Calculated properties

thermal ALD of PtSi on Si-terminated PtSi(011) (axes b < a < c) from Pt(PF3)4, then SiH4, then H2, doses: 10 Pa for 2 s then 100 Pa for 10 s then 100 Pa for 10 s, with 5 s purges by a mean-field microkinetic model on rev-vdW-DF2 (worse than guessing on published processes) (remark: this model missed its lab check; growth from the precursor alone may be false; its growth probably isn't truly self-limited; saturation is unsure, as dense layers rebuild the surface; unlimited, CVD-like growth from an endless supply of gas) → net growth per cycle of platinum at a deposition temperature of 300 °C 1.2 atoms/nm², net growth per cycle of silicon at a deposition temperature of 300 °C 1.2 atoms/nm², net growth per cycle of platinum at a deposition temperature of 400 °C 2.0 atoms/nm², net growth per cycle of silicon at a deposition temperature of 400 °C 2.0 atoms/nm²